{"compound": "tetragonal MoMgZn₂", "space_group": "P4/mmm", "system": "in the MoAgZn₂ lattice", "method": "r2SCAN+SOC", "density of states within about 0.2 eV of the Fermi energy [states/eV per atom]": 0.455, "⟨v_F⟩ [10⁵ m/s]": 5.764}
{"compound": "rhombohedral KInCl₃", "space_group": "R3", "system": "under biaxial strain of +1% in the (0001) plane", "method": "HSEsol", "calculated band gap E_g [eV]": 2.99}
{"compound": "RbTl2NbSe4", "space_group": "I-42m", "method": "hybrid DFT (HSE06)", "calculated band gap E_g [eV]": 2.81}
{"compound": "tetragonal BeCd₄Se₅", "space_group": "I4̄", "method": "MS2", "electron band mass [m_e]": 0.12}
{"compound": "tetragonal Ru₂CuAl₃", "space_group": "P4/mmm", "method": "WC", "formation enthalpy [eV atom⁻¹]": -0.56}
{"compound": "tetragonal PtB", "space_group": "I4₁/amd", "system": "in the NiB lattice", "method": "DFT (PBEsol)", "intrinsic resistivity at 300 K [μΩ-cm]": 14.2}
{"compound": "Cd5PbS4Se2", "space_group": "P3m1", "method": "hybrid DFT (HSE06)", "calculated band gap E_g [eV]": 1.84}
{"compound": "rhombohedral Sr₂PdZn", "space_group": "R3m", "method": "DFT (r2SCAN)", "volume [A^3/atom]": 33.4}
{"compound": "rhombohedral CsClF₆", "space_group": "R3̄", "system": "under biaxial strain of -0.8% in the (0001) plane", "method": "r2SCAN+D3(BJ)-ATM", "remark": "without LO-TO splitting", "top zone-centre optical mode [cm^-1]": 577}
{"compound": "cubic Mg₇In", "space_group": "Fm3̄m", "method": "DFT (PBEsol)", "ν (Hill average)": 0.261, "polycrystalline longitudinal sound velocity [km s⁻¹]": 5.106, "transverse elastic wave velocity in the polycrystal [km s⁻¹]": 2.905, "elastic Debye temperature θ_D [K]": 340.5}
{"compound": "orthorhombic Zr₄RuCu", "space_group": "Cmmm", "system": "+1% biaxial (100) strain at constant perpendicular cell length", "method": "DFT (r2SCAN)", "remark": "without LO-TO splitting", "top zone-centre optical mode [cm^-1]": 222}
{"compound": "Sr2AgHg", "space_group": "Amm2", "method": "hybrid DFT (HSE06)", "transverse elastic wave velocity in the polycrystal [km s⁻¹]": 1.377, "elastic Debye temperature θ_D [K]": 141.9}
{"compound": "tetragonal Nb₃Mo₄Cu", "space_group": "I4/mmm", "method": "DFT (r2SCAN)", "volume [A^3/atom]": 16.1}
{"compound": "trigonal CdHgZnTe₃", "space_group": "P3m1", "method": "Stillinger-Weber (force field)", "elastic stiffness constant C44 [GPa]": 15.19, "ν (Hill average)": 0.327, "polycrystalline longitudinal sound velocity [km s⁻¹]": 3.274, "transverse elastic wave velocity in the polycrystal [km s⁻¹]": 1.659, "elastic Debye temperature θ_D [K]": 174.6}
{"compound": "Zr2AgAl", "space_group": "P4/mmm", "method": "DFT-LDA", "min. optical phonon freq. at Γ (imag. as negative) [cm^-1]": 116.8}
{"compound": "rhombohedral CsBiS₂", "space_group": "R3m", "method": "DFT (r2SCAN)", "remark": "without LO-TO splitting", "top zone-centre optical mode [cm^-1]": 252}